Simulation summary

vdW-DF-cx gives TlInAl$_{2}$Po$_{4}$ (#97) a volume of 32.4 A^3/atom.
HISS gives the (110) surface of Co3PdNi2 (P4/mmm) (5.3 Å film) a spin polarization around the Fermi energy of 32.65 %.